Calculated properties

| compound | symmetry | system | method | remark | result |
|---|---|---|---|---|---|
| MoNb5N6 | P-6m2 | - | PBEsol | - | DOS within ~0.4 eV of E_F 0.281 states/eV per atom; Voigt–Reuss–Hill shear modulus 193.9 GPa; Young's modulus E in the Hill approximation 490.1 GPa; elastic stiffness constant C11 619.6 GPa; elastic stiffness constant C12 225.4 GPa; elastic stiffness constant C13 194.1 GPa |
| Cu2AgSbTe4 | C2/m | - | MS0 | - | DOS within ~0.4 eV of E_F 0.375 states/eV per atom |
| BaPt4Au | P-6m2 | - | r2SCAN | - | DOS within ~0.4 eV of E_F 0.634 states/eV per atom; maximum zone-centre vibrational frequency of the computational cell 194.8 cm⁻¹; E_mix (ref. BaPt5 and BaAu5, both P6/mmm) -8.689 meV/atom |
| Ba5In | P4/mmm | - | LDA | - | DOS within ~0.4 eV of E_F 1.484 states/eV per atom |
| LuMg5Pd3Zn3 | Imm2 | - | WC | - | DOS within ~0.4 eV of E_F 0.369 states/eV per atom |
| B1 zirconium nitride | - | - | PBEsol | - | DOS within ~0.4 eV of E_F 0.324 states/eV per atom |
| AlSnS2 | I4/mcm | - | AM05 | - | DOS within ~0.4 eV of E_F 0.305 states/eV per atom |
| Y6ZnAg | I4/mmm | - | PBEsol | - | DOS within ~0.4 eV of E_F 1.296 states/eV per atom; Voigt–Reuss–Hill shear modulus 27.95 GPa; Young's modulus E in the Hill approximation 70.78 GPa; maximum zone-centre vibrational frequency of the computational cell 150.6 cm⁻¹; E_mix (ref. Y3Zn and Y3Ag, both P4/mmm) 1.233 meV/atom; ν_H 0.266 |
| FeB4 | Pnnm | - | LDA | - | DOS within ~0.4 eV of E_F 0.370 states/eV per atom |
| LaLu3Ag4O4 | I4mm | - | rev-vdW-DF2 | - | DOS within ~0.4 eV of E_F 0.257 states/eV per atom |
| rock-salt aluminum phosphide | - | - | HISS | doubtful | DOS within ~0.4 eV of E_F 0.194 states/eV per atom |
| half-Heusler MgCuSb | - | - | PBEsol | - | DOS within ~0.4 eV of E_F 0.136 states/eV per atom; maximum zone-centre vibrational frequency of the computational cell 235.6 cm⁻¹ |
| ordered SnS1.25Te0.75 | P3m1 | - | rVV10 | - | DOS within ~0.4 eV of E_F 0.383 states/eV per atom; Voigt–Reuss–Hill shear modulus 11.04 GPa; Young's modulus E in the Hill approximation 29.79 GPa; elastic stiffness constant C11 71.88 GPa; elastic stiffness constant C12 37.43 GPa; elastic stiffness constant C13 19.67 GPa |
| ordered Ba2Sb0.75P0.25 | Amm2 | - | PBEsol | doubtful | DOS within ~0.4 eV of E_F 0.661 states/eV per atom |
| Fe2AgAl3 | P4/mmm | - | PBEsol | - | DOS within ~0.4 eV of E_F 0.794 states/eV per atom; spin polarization around the Fermi energy -33.81 %; largest local magnetic moment (spin contribution) 0.417 Bohr magnetons |
| PtPdNi4 | F-43m | - | AM05 | - | DOS within ~0.4 eV of E_F 1.697 states/eV per atom; spin polarization around the Fermi energy -53.36 %; largest local magnetic moment (spin contribution) 0.666 Bohr magnetons |
| FeCo5 | P-62m | - | WC | - | DOS within ~0.4 eV of E_F 1.349 states/eV per atom; spin polarization around the Fermi energy -22.71 %; largest local magnetic moment (spin contribution) 2.347 Bohr magnetons |
| CuC2P3 | Cmcm | - | r2SCAN+D3(BJ) | - | DOS within ~0.4 eV of E_F 0.297 states/eV per atom |
| WC-type vanadium nitride | - | - | HSEsol | - | DOS within ~0.4 eV of E_F 0.072 states/eV per atom |
| CaZn2Ge2 | Fmmm | - | HSE06 | - | DOS within ~0.4 eV of E_F 0.207 states/eV per atom; maximum zone-centre vibrational frequency of the computational cell 256.9 cm⁻¹ |
| Co3NiCu8 | P-3m1 | - | WC | - | DOS within ~0.4 eV of E_F 0.805 states/eV per atom; spin polarization around the Fermi energy -49.58 %; largest local magnetic moment (spin contribution) 1.537 Bohr magnetons |
| MoFe2ScN | P4/mmm | - | r2SCAN+SOC | - | DOS within ~0.4 eV of E_F 0.598 states/eV per atom; largest local magnetic moment (spin contribution) 2.422 Bohr magnetons; magnitude of the largest atomic orbital magnetic moment 0.048 Bohr magnetons |
| La2RuAg | P2_1/m | - | AM05 | - | DOS within ~0.4 eV of E_F 0.612 states/eV per atom |
| Mg3Hf3NiPd5 | Cmm2 | at 8 gigapascals | rev-vdW-DF2 | - | DOS within ~0.4 eV of E_F 0.597 states/eV per atom |
| Ca2Os2Si2C | C2/m | - | PBEsol | - | DOS within ~0.4 eV of E_F 0.368 states/eV per atom; Voigt–Reuss–Hill shear modulus 64.83 GPa; Young's modulus E in the Hill approximation 162.7 GPa; maximum zone-centre vibrational frequency of the computational cell 932.1 cm⁻¹; ν_H 0.255; longitudinal wave velocity of the polycrystalline aggregate 5.175 km s⁻¹ |
| ZrVGe | I4/mmm | - | PBEsol | - | DOS within ~0.4 eV of E_F 0.637 states/eV per atom |
| Nb11Ni | Immm | - | r2SCAN+rVV10 | - | DOS within ~0.4 eV of E_F 1.042 states/eV per atom |
| Pt2InF8 | C2/m | ε_biax = +2% in the (010) plane | MS-B86bl | - | DOS within ~0.4 eV of E_F 0.224 states/eV per atom |
| Ta2W2Ru | P-1 | - | MS-PBEl | - | DOS within ~0.4 eV of E_F 0.706 states/eV per atom |
| Hf4SnPbAs6 | I-42m | (100) biaxial strain, ε_∥ = +1.6%, ε_⊥ = 0 | PBEsol | doubtful | DOS within ~0.4 eV of E_F 0.410 states/eV per atom; E_strained − E_unstrained 8.794 meV/atom |
| Ag3SbTe4 | C2/m | - | PBEsol | - | DOS within ~0.4 eV of E_F 0.423 states/eV per atom |
| Nb2Ni2SiGe | Imma | - | PBEsol | - | DOS within ~0.4 eV of E_F 0.704 states/eV per atom; Voigt–Reuss–Hill shear modulus 97.16 GPa; Young's modulus E in the Hill approximation 252.8 GPa; maximum zone-centre vibrational frequency of the computational cell 402.9 cm⁻¹; E_mix (ref. NbNiSi and NbNiGe, both P4/nmm) 2.872 meV/atom; ν_H 0.301 |